At the optB88-vdW//rev-vdW-DF2 level, the decomposition of surface-bound MoBr₄ to surface-bound MoBr₃ and Br on Mo(110) with 10.7 coadsorbed Si atoms per nm² (simulation cell of 1.12 nm² in the surface plane) (remark: the same calculation in rev-vdW-DF2 missed its lab check on clean surfaces' barriers; the clean surface's value is doubtful; no saddle was found on the path) shows an energy of the proposed path's top less that on the clean surface, both relative to the gas of 3.88 eV. At the RPBE//rev-vdW-DF2 level, the reaction SiH2I2* → SiHI2* + H* on Si-terminated CoSi2(111) precovered with 5.4 Co per nm² (1.12 nm² cell) (remark: no saddle was found on the path; it binds differently on the clean surface; the clean surface's value is doubtful; the top lies below the separated reactants or products) shows an energy of the proposed path's top less that on the clean surface, both relative to the gas of -2.15 eV. According to r2SCAN+rVV10//rev-vdW-DF2, BH₃* → BH₂* + H* on Ir(111) with 2.5 nm⁻² of preadsorbed N,N'-dimethylacetamidinate (1.61 nm² cell, Me-amd: N,N'-dimethylacetamidinate) (remark: the same calculation in rev-vdW-DF2 missed its lab check on clean surfaces' barriers; no saddle was found on the path; the clean surface's cell may differ in width; the clean surface's value is doubtful; further bonds break past the saddle) has an energy of the proposed path's top less that on the clean surface, both relative to the gas of 0.20 eV.